r2SCAN meta-GGA gives LaRh3C [Pm-3m, cubic] a r2SCAN square-wire resistivity ρ (w = 8 nm, T = 300 K) of 107.7 μΩ-cm. HSE06 hybrid DFT predicts that LiScP2O7 [C2, monoclinic] has a calculated minimum direct energy gap of 7.30 eV.